We ran ωB97M-V//ωB97X-D3(BJ) on the gas-phase dissociation TiCpMe2⁺ → TiCpMe⁺ + CH3 (remark: not checked against measurements) and found that its energy of dissociation at 0 K is 1.92 eV.
When a stack of α-In2Se3-type In2S3 (fourfold side up), α-In2Se3-type In2S3 (fourfold side down) and α-In2Se3-type In2S3 (fourfold side down) (bottom to top) in AcBbA BaAcB AbBcA stacking (sites lettered from the bottom, anions in capitals) is calculated with r2SCAN+rVV10 (remark: not checked against measurements; rough, as the gap is nearly or fully closed), the average electrostatic potential at the atoms of layer 2 relative to those of layer 1 (layers numbered from the bottom) is 96.3 mV, the areal density of electrons transferred upward from layer 1 to layer 2 is -1.93 ×10¹² cm⁻², the average electrostatic potential at the atoms of layer 3 relative to those of layer 2 (layers numbered from the bottom) is -1444.2 mV and the areal density of electrons transferred upward from layer 2 to layer 3 is -5.36 ×10¹² cm⁻².
We ran r2SCAN+rVV10 on the reaction Ru(cymene)(chd) → C16H21Ru* + H* (by C-H scission; Ru(cymene)(chd) = (1,3-cyclohexadiene)(p-cymene)ruthenium) at a full inhibitor layer of acetylacetone (enol) (bound by Hacac → C5H7O2* + ½ H2; 2.5 per nm²), less one molecule per cell, on bare Ru(0001) (1.57 nm² cell) and found that its partial charge of the reacting Ru atom at the transition state from Bader analysis is 0.08 e, its partial charge of the reacting C atom at the transition state from Bader analysis is -0.26 e and its partial charge of the reacting H atom at the transition state from Bader analysis is -0.02 e.
When an O atom (bonded to 2 Si of the surface) of reacted RuO4 (split into O3Ru (on Ni and Si) and O (on Si)) on clean (010) face of orthorhombic NiSi (Pnma, shortest axis b) (coverage 0.89 per nm²) is calculated with r2SCAN+rVV10 (remark: the thin slab distorts; the surface is metastable, as it has a lower form; other products may be lower), the distance from adsorbate O to the bonded surface Si atom is 1.69 Å and the z coordinate relative to the highest non-hydrogen atom of the slab without adsorbate is 1.4 Å.
When an O atom (bonded to 1 In and 2 Zn; 3.98 Å from the defect) at interstitial H (charge +1; as a hydroxyl; nearest metals Zn at 2.6 Å, Zn at 2.6 Å and In at 3.1 Å) in InGaZnO4 (amorphous, low density, 4.75 g/cm³) is calculated with HSE06 on r2SCAN geometries (remark: such values missed their lab check; a learned potential made the glass), the C_Q (e²qQ/h) of ¹⁷O is 5.31 MHz.
We ran r2SCAN+rVV10 on calcium and titanium co-doped zinc blende GaN, 8.33 at.% Ca and 8.33 at.% Ti on the cation sublattice (stress-free, one quasi-random Ga40Ca4Ti4N48 cell) and found that its effective coordination number of Ga is 4.0, its mean bond length at Ga sites is 1.952 Å, its effective coordination number of Ti is 3.9, its mean bond length at Ti sites is 1.924 Å, its effective coordination number of Ca is 4.0 and its mean bond length at Ca sites is 2.247 Å.
We ran r2SCAN+rVV10 on single Na atom on freestanding 1T-PtSe2 monolayer with one Se vacancy in the top Se layer (where it lands from below) and found that its QTAIM charge of Na is 0.89 e, its atomic moment of sodium by Hirshfeld analysis is 0.00 Bohr magnetons, its total magnetization is 1 Bohr magnetons, its minimum Na–Se separation is 2.87 Å and its minimum Na–Pt separation is 3.14 Å.
We ran scalar-relativistic r2SCAN on the titanium–manganese neutral-atom pair in isolation (lowest electronic state found) and found that its HOMO energy at 1.8 Å is -3.49 eV.
When a C atom (bonded to 2 H, C and S) of intact adsorbed BuSH on Mo(110) slab with a p(2×1) array of O adatoms in threefold-coordinated hollows (½ monolayer) (coverage 0.89 per nm²) is calculated with PBEsol ΔSCF on r2SCAN+rVV10 geometries (remark: not checked against measurements; at best metastable, as a reacted form is lower), the core-level C 1s binding-energy shift (relative to C bonded to 2 H, C and S in gaseous BuSH, after adding the adsorbate-free surface's work function) is -0.92 eV.
We ran r2SCAN+rVV10 on rescaled rev-vdW-DF2 geometries on Cu in place of one W atom 4.4 Å below the W(110) surface (remark: the same calculation in rev-vdW-DF2 missed its lab check on pure metals) and found that its E_sub (Cu replacing W, solid Cu and W as references) is 1.62 eV.
When the reaction [C4H9O3P]H* + MoCl5 → [C4H9O3P]MoCl4* + HCl at a full inhibitor layer of butylphosphonic acid (bound by BuPO3H2 + OH* → PC4H10O3* + H2O; 3.4 per nm²) on amorphous TiO2 with 4.1 OH per nm² (1.46 nm² cell) is calculated with r2SCAN+rVV10 (remark: not checked against measurements; from a constrained structure, not a true saddle; one patch of a glass that a learned potential made; the products lie above the transition state), the E_TS − E(separated reactants) is -0.30 eV.
We ran PBEsol + Landauer transport on the asymmetrical tilt grain boundary Σ3 (11 11 -1)/(115), rotation axis [1-10], in fcc Al (remark: the same calculation in r2SCAN missed its lab check) and found that its resistance-area product is 0.224 fΩ m², its average electron reflection coefficient, incident from the (11 11 -1) grain is 23.0 %, its average electron reflection coefficient, incident from the (115) grain is 27.0 % and its Landauer conductance per unit area is 1.115 ×10¹⁵ S/m².
We ran r2SCAN+rVV10 on non-polar orthorhombic (Pbcn) Hf0.5Zr0.5O2 with Gd on 6.25% of the cation sites and Ta on 6.25% of the cation sites (stress-free, one quasi-random Hf14Zr14Gd2Ta2O64 cell) and found that its effective coordination number of Gd is 5.9, its mean bond length at Gd sites is 2.266 Å, its effective coordination number of Hf is 5.7, its mean bond length at Hf sites is 2.080 Å, its effective coordination number of Zr is 5.7 and its mean bond length at Zr sites is 2.095 Å.
When the reaction PH3(g) → PH2* + H* (dissociative adsorption) at the two atoms of one dimer (bare Si and bare Si) on clean Si(001)-(2×1) with one subsurface Sn atom just below the reaction site (2.36 nm² cell) is calculated with transition-state theory on RPBE//r2SCAN+rVV10 (remark: r2SCAN+rVV10 missed its lab check on barriers; the adsorbed state is at another site), the log k (base 10, s⁻¹) referenced to the adsorbed state, T = 400 °C is 7.8, the log k (base 10, s⁻¹) referenced to the adsorbed state, T = 600 °C is 8.9, the log k (base 10, s⁻¹) referenced to the adsorbed state, T = 800 °C is 9.5 and the log k (base 10, s⁻¹) referenced to the adsorbed state, T = 1000 °C is 10.0.
We ran rev-vdW-DF2 on SiH on Si-terminated HfSi(210) (b < c < a setting) and found that its shortest bond from adsorbate Si to surface Si is 2.41 Å, its minimum adsorbate–surface Si–Hf distance is 2.73 Å, its minimum adsorbate–surface H–Hf distance is 2.06 Å and its intra-adsorbate Si–H bond length is 1.59 Å.
We ran rev-vdW-DF2 on the elementary step SiI3OH* + * → SiI3* + OH* on Si-terminated Mo3Si(110) (remark: this method missed its lab check; DFT didn't follow the whole path) and found that its activation energy (E_a) relative to the adsorbed reactant state is 1.16 eV and its apparent activation barrier, referenced to the gas-phase reactant is -1.19 eV.
We ran PBEsol ΔSCF on r2SCAN+rVV10 geometries on an F atom (bonded to Hf; one of 4 alike) of intact adsorbed HfF4 on α-cristobalite SiO2(101) with 4.9 single silanols per nm² (coverage 0.61 per nm²) (remark: its lab check passed, but had no case like this) and found that its binding energy E_b of the fluorine 1s level with respect to the vacuum level of the surface without adsorbates (calibrated to one measured line) is 690.96 eV.
We ran a mean-field microkinetic model on optB88-vdW//rev-vdW-DF2 (worse than guessing on published processes) on the RhAl film grown by thermal ALD from successive RhF6, AlI3 and H2 exposures, in that order, on Al/Rh-terminated RhAl(110) (doses: 10 Pa for 2 s then 100 Pa for 10 s then 100 Pa for 10 s, with 5 s purges) (remark: this model missed its lab check; saturation is unsure, as dense layers rebuild the surface; self-limited growth, off the film's composition; the amount may depend on the film's assumed reach; the cycles swing, perhaps falsely, and their mean is taken) and found that its net growth per cycle of aluminum at a deposition temperature of 300 °C is 0.70 atoms/nm² and its net growth per cycle of rhodium at a deposition temperature of 300 °C is 1.9 atoms/nm².
We ran HSE06 on r2SCAN+rVV10 geometries on a free-standing (100) slab of antipolar orthorhombic (Pbca) Hf0.5Zr0.5O2 with 3 cation layers (indexed on a 10.0 × 5.2 × 5.1 Å cell, Hf and Zr in alternate planes, bare) (remark: not checked against measurements; it may have no barrier to the lower form; only metastable; the k-mesh can miss a band edge) and found that its bulk-based electron affinity of the surface with the higher vacuum level is 3.10 eV and its electron affinity E_vac − E_C (bulk E_C, lower of the two faces' vacuum levels) is 2.87 eV.
We ran r2SCAN-D4//ωB97X-D3(BJ) on the gas-phase electron-impact dissociative ionization SiCl(OH)3 + e⁻ → OH⁺ + SiCl(OH)2 + 2e⁻ (remark: not checked against measurements) and found that its thermochemical threshold at 0 K is 18.49 eV.
When Tl interstitial in hydrogenated amorphous silicon nitride (a-SiN:H, 20 at.% H) (mean over cells' lowest sites) is calculated with HSE06 on r2SCAN geometries (remark: not checked against measurements; the glass is a bond-switching model; the guest binds to a flaw of the glass in some cells), the (3+/1+) thermodynamic transition level above the valence band edge is 1.10 eV and the (1+/0) thermodynamic transition level above the valence band edge is 3.55 eV.
We ran DFT-r2SCAN on amorphous indium gallium oxide (In:Ga = 1:5) with self-trapped holes forming a peroxide defect of charge +2 (on atoms within a few Å of an O site at the top of the valence band, originally bonded to Ga at 1.84 Å, Ga at 1.89 Å, Ga at 1.95 Å) (remark: a learned potential made the glass; not checked against measurements, and a related check on crystals missed; a single hole may be bound too weakly; one site in one model) and found that its U_eff is -0.33 eV.
When arsenic replacing zirconium in monoclinic ZrO2 (charge -2, spin 1/2, about C1 symmetry, nucleus: As with 2 O at 1.84 to 1.85 Å, part of the defect and with the most spin) is calculated with r2SCAN on HSE06 geometries (remark: this charge is never the stable one; the isotropic part lacks core polarization; in a test radical the isotropic part was over 25% off the all-electron value), the ⁷⁵As isotropic hyperfine coupling constant a_iso is -93.2 MHz and the ⁷⁵As anisotropic hyperfine constant b (A∥ = a + 2b) is 276 MHz.
We ran LAK + Landauer transport on N-doped Σ5 (210)[001] symmetric tilt grain boundary in fcc Rh (interstitial, 1.24 solute atoms per nm²) (remark: the same calculation in r2SCAN missed its lab check on pure metals' clean boundaries; may not be converged) and found that its change in specific resistance relative to the clean grain boundary is 0.033 fΩ m², its resistance-area product is 0.335 fΩ m², its mean electron reflectance is 44.3 % and its Landauer conductance per unit area is 1.321 ×10¹⁵ S/m².